r2SCAN+rVV10 predicts that a hexagonal magnesium polonide(10-11) slab [P63/mmc] has a surface energy γ of 0.50 J m-2.
r2SCAN+rVV10 gives a monoclinic Al6Sb4Te3(010) slab [Cc] a surface energy γ of 0.41 J m-2.
r2SCAN+U+rVV10 gives an orthorhombic Rb2MnZr3O2F12(013) slab [Imm2] a surface energy γ of 0.52 J m-2.
DFT (PBEsol) gives a hexagonal Hf5Si3B(10-12) slab [P63/mcm] a surface energy γ of 2.28 J m-2.
r2SCAN meta-GGA predicts that a monoclinic AgCu2AlGeS5(110) slab [Cc] (remark: may be polar) has a surface energy γ of 0.52 J m-2.
r2SCAN+rVV10 predicts that a tetragonal LaCuSbO(102) slab [P4/nmm] has a surface energy γ of 0.79 J m-2.
r2SCAN meta-GGA gives the (100) surface of (NH4)4NbW4O15 [P-4] a surface energy γ of 0.57 J m-2.
r2SCAN meta-GGA gives a tetragonal Sn4GeSbI(110) slab [I-4m2] (remark: perhaps lowered by a distortion) a surface energy γ of 0.30 J m-2.
r2SCAN+rVV10 predicts that a half-Heusler HfRhBi(100) slab has a surface energy γ of 1.78 J m-2.
r2SCAN meta-GGA predicts that an orthorhombic Cs2AlTi2BO8(001) slab [Pna21] (remark: may be polar) has a surface energy γ of 0.79 J m-2.
r2SCAN meta-GGA predicts that a marcasite-type ruthenium ditelluride(010) slab [Pnnm] has a surface energy γ of 1.03 J m-2.
r2SCAN+rVV10 gives the (110) surface of PbYBiZrO6 [P4bm] a surface energy γ of 1.16 J m-2.
r2SCAN meta-GGA gives the (101) surface of TlAuS [Cmce] a surface energy γ of 0.16 J m-2.
r2SCAN meta-GGA predicts that a tetragonal Mg5ZnSn6Sb12(105) slab [I-4] has a surface energy γ of 0.53 J m-2.
r2SCAN meta-GGA predicts that a monoclinic TiSn3O8(140) slab [Pc] has a surface energy γ of 1.28 J m-2.
r2SCAN meta-GGA predicts that the (10-10) surface of LiCu2Sn [P63/mmc] has a surface energy γ of 0.93 J m-2.
r2SCAN meta-GGA gives a tetragonal Li2CaTiO4(001) slab [I-42m] (remark: may be polar) a surface energy γ of 2.02 J m-2.
r2SCAN meta-GGA predicts that a hexagonal sodium titanium disulfide(10-10) slab [P63/mmc] has a surface energy γ of 0.44 J m-2.
r2SCAN meta-GGA predicts that the (311) surface of Sr2AlNbO6 [Fm-3m] (remark: may be polar) has a surface energy γ of 2.37 J m-2.
r2SCAN+rVV10 gives a tetragonal Li2BaSiSe4(101) slab [I-42m] a surface energy γ of 0.63 J m-2.
r2SCAN meta-GGA predicts that the (111) surface of LaV3O9 [P21/m] has a surface energy γ of 0.44 J m-2.
r2SCAN meta-GGA predicts that a rhombohedral V2Mo3(01-12) slab [R-3m] has a surface energy γ of 3.26 J m-2.
r2SCAN+rVV10 predicts that a triclinic SiPF7(01-1) slab [P1] has a surface energy γ of 0.10 J m-2.
r2SCAN meta-GGA gives the (113) surface of MgAgAl [Cmcm] a surface energy γ of 0.99 J m-2.